gaseous RuHF5 by PBE0-D3(BJ) (remark: a species has a lower, rearranged form) => d_Ru-H (central atom-ligand bond) 1.560 Å, shortest center-to-ligand Ru-F distance 1.821 Å, longest center-to-ligand Ru-F distance 1.859 Å, central Ru atomic charge from intrinsic atomic orbitals 1.97 e, central-atom Ru charge from Bader charge analysis 2.31 e